We ran r²SCAN on Zr4AuGa3 [Pmm2] and found that its 4d-projected local density of states at the Fermi level per eV per zirconium atom is 1.25, its 5d-projected local density of states at the Fermi level per eV per gold atom is 0.22, its 4s-projected local density of states at the Fermi level per eV per gallium atom is 0.010 and its 4p-projected local density of states at the Fermi level per eV per gallium atom is 0.23.

When CoNiAs4 [P2/m] is calculated with r²SCAN, the ΔHf is -0.28 eV atom⁻¹.

When Cr3PdB3 [Cmcm] is calculated with r²SCAN, the maximum local spin magnetic moment μ_spin within a sphere is 2.31 Bohr magnetons and the total energy of the lowest non-AM ordering minus that of the lowest AM ordering is -122 meV per magnetic atom.

We ran r²SCAN on LaNbSn [P4/nmm] and found that its mean Bader atomic volume of lanthanum is 26.9 Å^3, its mean Bader atomic volume of niobium is 20.8 Å^3 and its mean Bader atomic volume of tin is 32.6 Å^3.

When Ba2Pt6SnP [C2/m] is calculated with r²SCAN, the unscreened intraband plasma energy is 3.50 eV, the lowest unscreened intraband plasma energy over electric-field directions is 2.61 eV, the lowest bulk plasmon energy is 11.57 eV, the solar-weighted absorptance of an optically thick sample is 46 %, the visible light transmission (VLT) through a 10 nm film is 26 % and the spectral extent of optical hyperbolicity is 0.00 eV.

We ran r²SCAN on HfPdAgAl [F-43m] and found that its absorption cross section per unit volume of a small sphere in water from 400 to 700 nm is 17 μm²/μm³ and its absorption cross section per unit volume of a small sphere in water from 700 to 1350 nm is 5.3 μm²/μm³.

We ran r²SCAN on NbNi14Cu [P4/mmm] and found that its average volume per atom is 11.0 Å³/atom.

We ran r2SCAN+U+rVV10 on Fr3CoCl5 [I4/mcm] and found that its magnetization is 0.11 T.

We ran r²SCAN on Sc7Ni2S2 [Imm2] and found that its distance between the nearest scandium and nickel atoms is 2.54 angstrom and its distance between the nearest scandium and sulfur atoms is 2.68 angstrom.

We ran r²SCAN on BiTa3(PO4)6 [R3] and found that its Bi-site Vzz is 2.06 ×10²¹ V/m², its quadrupole asymmetry parameter for bismuth is 0.00, its unsigned quadrupole coupling constant (QCC) of Bi is 21.0 MHz and its position of the highest-frequency peak in the bismuth NQR spectrum is 3.50 MHz.

When ordered K0.5Na0.5BiCl4 [P2/m] is calculated with r2SCAN+rVV10, the effective mass of electrons is 0.79 m0.

When Ni3Cr(PO4)4 [Pm] is calculated with r2SCAN+U, the Ni 3d orbital occupancy per atom is 8.1, the centroid of the occupied Ni 3d PDOS (EF = 0) is -3.09 eV, the Cr 3d orbital occupancy per atom is 3.9, the centroid of the occupied Cr 3d PDOS (EF = 0) is -3.27 eV, the P 3p orbital occupancy per atom is 1.0 and the centroid of the occupied P 3p PDOS (EF = 0) is -5.54 eV.